DFT results

r²SCAN predicts that MgPtGa (P6<sub>3</sub>/mmc) has a resistivity × MFP, worst axis of 12.4 ×10⁻¹⁶ Ω m².